First-principles data

Within HSE06+SOC, electrons in C4H7ClN2Na2O4S (Imma, No. 74) is found to have a Seebeck coefficient at 600 K (doping 1e+18 per cm³) of -678 μV/K, a Seebeck coefficient at 600 K (doping 1e+19 per cm³) of -480 μV/K, a Seebeck coefficient at 600 K (doping 1e+20 per cm³) of -282 μV/K and a Seebeck coefficient at 600 K (doping 1e+21 per cm³) of -91 μV/K.